compound; system; method; remark; result
ZnO; S–vacancy complex (S_O–V_O), charge +1, spin 1/2, about Cs symmetry, nucleus: Zn with 2 O at 1.93 Å and 1 S at 2.24 Å, with the most spin; hybrid DFT (HSE06); "this charge is never the stable one; the isotropic part lacks core polarization"; "isotropic hyperfine coupling constant of ⁶⁷Zn 99.3 MHz; axial component (A∥ − A_iso)/2 of the ⁶⁷Zn hyperfine tensor 8.23 MHz"
gas-phase oxidative addition Ir(MeCp) + H2S → IrH(MeCp)(SH); -; ωB97X-D3(BJ); -; "ΔS_act at 298 K and 1 bar (triplet PES, separated reactants as reference) -151.7 J/(mol K); ΔZPE‡ relative to separated reactants (triplet path) 5.7 kJ/mol"
wurtzite ZnS with Cd on 16.7% of the cation sites; stress-free, one quasi-random Zn40Cd8S48 cell; DFT (LDA); not checked against measurements; k_t² 0.5 %
hydroxylated α-phase Al₂O₃ (11̄02) bearing 4.1/nm² terminal OH and 4.1/nm² bridging OH; ordered monolayer of the aminosilane C8H21NSi (O-H* + R-SiMe2(NMe2) → O-SiMe2R* + HNMe2, R = butyl), coverage 2.74 molecules nm⁻², 2 per surface cell; rev-vdW-DF2; -; "number of gauche torsions along the tails, Ng 0 per cell; number of adsorbate–surface bonds averaged over the molecules 1 per molecule; bond length ⟨r(Si_mol–O_surf)⟩ 1.66 Å"